Computed values

transition-state theory on r2SCAN+rVV10 predicts that the reaction O-H* + SiH3(NiPr2) → O-SiH3* + HNiPr2 (first ligand exchange) on hydroxylated α-Al2O3 substrate, (0001) face, bridging OH site density 15.3 nm⁻² (slab model with a 1.37 nm² lateral cell) (remark: this method missed its lab check on barriers) has a log10 of the rate coefficient in s⁻¹ for crossing the barrier out of the adsorbed state at 100 °C of 0.3, a log10 of the rate coefficient in s⁻¹ for crossing the barrier out of the adsorbed state at 200 °C of 2.8, a log10 of the rate coefficient in s⁻¹ for crossing the barrier out of the adsorbed state at 300 °C of 4.4 and a log10 of the rate coefficient in s⁻¹ for crossing the barrier out of the adsorbed state at 400 °C of 5.5.